With AM05, we obtain for MnGeP2 (I-42d) a volume of 19.3 Å³ per atom.
Measurements on Os (P63/mmc) find a = 2.735, c = 4.319 Å (hcp, 293 K). With SCAN, we obtain for hexagonal close-packed osmium a cell length a of 2.717 Å and a lattice constant c of 4.279 Å.
With rev-vdW-DF2, we obtain for cubic perovskite calcium zirconium oxide a computed E$_g$ of 3.34 eV.
As measured, GaAs (F-43m) has a bulk modulus of 75 GPa (cubic). Calculations on gallium(III) arsenide with r²SCAN0 yield a bulk modulus B$_0$ of 79 GPa.